trigonal Ge₂PbC₃ [P3m1, No. 156] by WC → density of states N(E) averaged over approximately EF ± 0.4 eV 0.171 states/eV per atom
Y3ScCu4 [Im-3m], neutral Sc vacancy, 32-atom cell by r2SCAN → density of states N(E) averaged over approximately EF ± 0.4 eV 0.677 states/eV per atom
tetragonal ThIr₂Si₂ [P4/nmm, No. 129], neutral V_Ir (4-fold site), simulation box of 30 atoms by r2SCAN → density of states N(E) averaged over approximately EF ± 0.4 eV 0.484 states/eV per atom
trigonal NbWSe₂Te₂ [P3m1, No. 156] by rev-vdW-DF2 (remark: doubtful: the average over energy may be far from the value at the Fermi level itself, and can even change the other way) → density of states N(E) averaged over approximately EF ± 0.4 eV 0.456 states/eV per atom